Simulation summary

monoclinic HfO2 [P21/c], Lu on Hf's site next to Nb on Hf's site, charge -1, spin 1/2, about C1 symmetry, nucleus: O with 1 Nb at 2.02 Å and 2 Hf at 2.07 to 2.12 Å, 2.02 Å from the atom with the most spin | PBEsol on HSE06 geometries (remark: the sign means little, as η is near 1) | oxygen-17 quadrupole coupling constant (QCC): -1.35 MHz
sapphire (Al$_{2}$O$_{3}$), v$_{\mathrm{Al}}$-Ga$_{\mathrm{Al}}$ pair, charge -1, spin 1, about C1 symmetry, nucleus: O with 4 Al at 1.86 to 2.04 Å, 9.21 Å from the atom with the most spin | r2SCAN on HSE06 geometries | oxygen-17 quadrupole coupling constant (QCC): -0.90 MHz | atomic spin population (Voronoi partitioning): 0.130 electrons
m-O$_{2}$Zr, Ta$_{\mathrm{Zr}}$-La$_{\mathrm{Zr}}$ pair, charge -1, spin 1/2, about C1 symmetry, nucleus: O with 1 Ta at 2.14 Å and 3 Zr at 2.17 to 2.26 Å, 2.14 Å from the atom with the most spin | r2SCAN on HSE06 geometries | oxygen-17 quadrupole coupling constant (QCC): -0.97 MHz | atomic spin population (Voronoi partitioning): 0.033 electrons
ordered Hf$_{0.5}$Zr$_{0.5}$O$_{2}$ [Pc, no. 7], H$_{\mathrm{i}}$-Ga$_{\mathrm{Hf}}$ pair, polar orthorhombic phase, Hf and Zr in alternate (001) planes, charge -1, spin 1/2, about C1 symmetry, nucleus: O with 1 Ga at 1.87 Å, 1 Hf at 2.08 Å and 1 Zr at 2.13 Å, 1.87 Å from the atom with the most spin | r2SCAN on HSE06 geometries (remark: this charge is never the stable one) | oxygen-17 quadrupole coupling constant (QCC): -3.20 MHz | atomic spin population (Voronoi partitioning): 0.056 electrons